DFT results

Crystal	Symmetry	Functional	Remark	E<sub>form</sub> [eV atom⁻¹]
Cl1 S1 Ti1	C2/m	r²SCAN+rVV10	-	-1.76
As1 B7 P2 Sb4	R3m	DFT-PBEsol	-	0.21
Ga2 O2 Ti5 Zr1	Amm2	optB88-vdW	doubtful: it includes the strain energy of another functional's geometry	-1.45
CsRbCa2Bi2	P4mm	DFT-PBEsol	-	-0.74
Cu1 S2 Y1	P3m1	optB86b-vdW	doubtful: it includes the strain energy of another functional's geometry	-1.54
Sc2MoO6	I-42m	DFT-PBEsol	-	-2.89
C6 Ti1 Zr5	C2/m	PET-MAD-S 1.6 (machine-learned potential)	-	-1.02
Nb1 Te4 Ti2	C2/m	DFT-r2SCAN	-	-0.71
As4 Bi1 La5	I4/mmm	PET-OMat-S (machine-learned potential)	-	-1.42
Cl6 Li2 Te1	P-31c	r²SCAN+D3(BJ)	-	-1.37
Co2 Ge1 La2	R-3m	OFR2	doubtful: it includes the strain energy of another functional's geometry	-0.31
Al2 Co3	P4/mmm	DFT-PBEsol	-	-0.46
F2 Mn1 S6	C2/m	rev-vdW-DF2	-	-0.71
C1 Mn6 N2	P-31m	SOGGA	-	-0.34
Ba4 I1 Sb1 Te2	Cmme	DFT-HSE06	-	-1.81
Mg1 O1 Sc3	Cmcm	TM	doubtful: it includes the strain energy of another functional's geometry	-1.24